DFT results

DFT-PBEsol predicts that monoclinic Ni2Pd4Si5Ge3 (Cm) (remark: doubtful: the cells may differ in a second way, such as a distortion that only some of them made, so their differences needn't come from the stated change) has an energy relative to the composition-weighted average of Pd2NiGe4 and Pd2NiSi4 in their R-3m forms of 6.941 meV per atom.